DFT results

- LuMn₆Sn₆ (space group #191), Pb_Sn (site 2 of 3), site fraction 1/18: GGA-PBEsol mean density of states in a window of roughly ±0.4 eV centred on EF 0.585 states/eV per atom, spin polarisation of the electronic states near the Fermi level -9.91 %, net spin magnetic moment per cell 37.33 μ_B, largest atomic spin magnetic moment 2.276 μ_B
- ordered Ta₀.₂Nb₁.₈C (space group #156), B_C (site 2 of 5), dopant: B, 20%: AM05 mean density of states in a window of roughly ±0.4 eV centred on EF 0.548 states/eV per atom
- Mg4Zn3 (space group P6/mmm): HSE mean density of states in a window of roughly ±0.4 eV centred on EF 0.273 states/eV per atom
- RuRh₅Al₆ (space group #71): optB88-vdW mean density of states in a window of roughly ±0.4 eV centred on EF 0.185 states/eV per atom